DFT results

compound & space group & case & theory & remark & result \\
\hline
3C-SiC & - & P at the Si position (P_Si), 3C polytype, charge +1, Td symmetry, atom: the defect's P, with 4 C as neighbours & HSE06 at r2SCAN's lattice & - & Einstein frequency along the stiffest axis (all other atoms fixed) 525 1/cm \\
monoclinic HfO₂ & - & interstitial F (Fᵢ), charge -1, C1 symmetry, atom: the defect's F, with 3 Hf and 6 O as neighbours & PBEsol at r2SCAN's lattice & - & Einstein frequency along the stiffest axis (all other atoms fixed) 467 1/cm \\
diamond cubic Si & - & F-Pt pair (Fᵢ–Pt_Si), charge +1, Cs but nearly C3v symmetry, atom: the defect's F, with 1 Si as neighbours & r2SCAN meta-GGA & further local modes may be missing & Einstein frequency along the stiffest axis (all other atoms fixed) 636 1/cm; Einstein wavenumber along the intermediate principal axis (all other atoms fixed) 127 1/cm; lowest vibrational wavenumber from the single-atom partial Hessian (all other atoms frozen) 125 1/cm \\
β-Si₃N₄ & P6₃/m & O-C pair (Oᵢ–C_N), charge +1, Cs symmetry, atom: the defect's C, with 1 O and 2 Si as neighbours & r2SCAN meta-GGA & - & Einstein frequency along the stiffest axis (all other atoms fixed) 1295 1/cm; Einstein wavenumber along the intermediate principal axis (all other atoms fixed) 909 1/cm; lowest vibrational wavenumber from the single-atom partial Hessian (all other atoms frozen) 401 1/cm \\
alpha-quartz SiO₂ & P3₂21 & Hf-C pair (Hf_Si–C_Si), charge 0, C1 symmetry, atom: the defect's C, with 4 O as neighbours & r2SCAN meta-GGA & the structure may be metastable in r2SCAN & Einstein frequency along the stiffest axis (all other atoms fixed) 998 1/cm; Einstein wavenumber along the intermediate principal axis (all other atoms fixed) 943 1/cm; lowest vibrational wavenumber from the single-atom partial Hessian (all other atoms frozen) 901 1/cm \\